First-principles data

When the reaction O-[C4H12NSi]* + AlMe2(OiPr) → O-AlMe(OiPr)* + [C4H12NSi]Me (AlMe2(OiPr) = isopropoxodimethylaluminium) at a full inhibitor layer of bis(dimethylamino)dimethylsilane (bound by SiMe2(NMe2)2 + H* → SiC4H12N* + C2H7N; 2.1 per nm²) on amorphous SiO₂ with 4.1×10¹⁴ OH/cm² (simulation cell cross-section 1.45 nm²) is calculated with r2SCAN+rVV10 (remark: one patch of a glass that a learned potential made; the slab has a lower form), the net Bader charge of the reacting O atom at the TS is -1.67 e, the net Bader charge of the reacting Si atom at the TS is 3.04 e, the net Bader charge of the reacting Al atom at the TS is 2.48 e and the net Bader charge of the reacting C atom at the TS is -0.81 e.